Computed values

## Cu$_2$ZnSnS$_2$Se$_2$ in Fmm2, no. 42
DFT-PBEsol results
volume: 21 A^3/atom

## ZnCN$_2$ in I-42d, no. 122, uniaxial strain ∥ [110]: -0.5%
BLYP results
calculated direct band gap: 3.962 eV

## Ca$_2$GeTe$_3$ in P-3m1, no. 164
DFT-r2SCAN results
m$_e$*: 0.25 m0

## CuBC$_4$N$_4$ in P-43m, no. 215, biaxial ε$_∥$ = -1.2%, (111) plane
DFT-PBEsol results
lowest zone-center optical phonon frequency (negative if imaginary): 80.87 cm^-1
ε$_∞$ (isotropic average): 3.282
polarization-averaged long-wavelength refractive index: 1.812
refractive index difference n$_e$ − n$_o$: 0.019

## Ba$_2$SrSnO in P4/mmm, no. 123
DFT-PBEsol results
ΔH$_f$: -1.5 eV/atom

## MgScPtAu in F-43m, no. 216, keeping the MgScPtCu lattice
optPBE-vdW results
calculated VBM–CBM gap: 0.0 eV

## CuAg$_2$SnTe$_4$ in I-42m, no. 121
DFT (LDA) results
volume: 30 A^3/atom

## Bi$_2$ScO$_4$F in C2/m, no. 12
DFT-PBEsol results
remark: without LO-TO splitting
top zone-centre optical mode: 530 cm^-1

## ordered In$_{0.625}$Al$_{0.375}$P$_{0.5}$Sb$_{0.5}$ in R3m, no. 160
PET-OMat-S (machine-learned potential) results
elastic stiffness c44: 21.60 GPa
VRH Poisson's ratio: 0.288
theoretical Vickers hardness (H$_v$, empirical model): 3.699 GPa
speed of sound (longitudinal, polycrystalline): 4.253 km/s
v$_t$ (polycrystal): 2.322 km/s
Debye temperature from elastic constants: 251.2 K

## Ta2W2Nb in C2/m
DFT-HSE06 results
remark: without LO-TO splitting
top zone-centre optical mode: 215 cm^-1

## BaPdSbO6 in P312
SevenNet-0 (machine-learned potential) results
lowest zone-center optical phonon frequency (negative if imaginary): 87.75 cm^-1

## Ba$_2$LuAsO$_6$ in Fm-3m, no. 225
PET-OMat-S (machine-learned potential) results
volume: 14 A^3/atom

## CoCuPd$_8$ in Cmmm, no. 65, at 3 gigapascals
DFT-HSE06 results
calculated VBM–CBM gap: 0.0 eV

## CuSiO$_3$ in Pmma, no. 51
vdW-DF-C09 results
remark: not the ground state
magnetic moment: 0.0 μB per atom

## CrIr3 in Pm-3m, +3% uniaxial strain along [111]
MACE-MPA-0 (machine-learned potential) results
volume: 14 A^3/atom

## Zn$_2$SiO$_4$ in I-42m, no. 121, uniaxial strain ∥ [001]: +0.5%
LDA+U results
total energy per atom referenced to zero strain: 0.032 meV per atom
uniaxial stress (tension positive): 0.252 GPa

## K$_3$RbMgAs$_2$ in R3m, no. 160
SevenNet-0 (machine-learned potential) results
bulk modulus B: 13 GPa

## Sc$_2$Hf$_2$O$_5$Se$_2$ in I4/mmm, no. 139
DFT-r2SCAN results
ρ$_{calc}$: 6.447 g/cm3
average nearest-neighbor distance: 2.229 Å
lattice parameter a: 3.845 Å
c-axis length: 23.86 Å
average Sc-site bond length (4 nearest neighbors): 2.399 Å

## GaPO$_4$ in I-4, no. 82
DFT-PBEsol results
bulk modulus B: 24 GPa

## LuAgS$_2$ in C2, no. 5
rVV10 results
remark: doubtful: it includes the strain energy of another functional's geometry
ΔH$_f$: -1.4 eV/atom

## Zr2InAlC in P4/mmm
DFT (LDA) results
density of electronic states g(E) within roughly 0.2 eV on either side of the Fermi level: 0.623 states/eV per atom

## Mn$_2$CoGe in F-43m, no. 216, biaxial ε$_∥$ = -1%, (001) plane
PBEsol+DMFT results
calculated VBM–CBM gap: 0.0 eV

## RaAgSF in P4/nmm, no. 129
DFT-PBEsol results
Debye temperature from elastic constants: 222.8 K

## ordered ScTe$_{0.5}$S$_{0.5}$ in P6$_3$/mmc, no. 194, biaxial ε$_∥$ = -2.4%, (0001) plane
DFT (LDA) results
calculated VBM–CBM gap: 0.0 eV